Computed values

| Crystal | Space group | Functional | ΔEf [eV per atom] |
|---|---|---|---|
| monoclinic LuYMg8Rb2Sb8 | C2/m | GGA-PBE | -0.6 |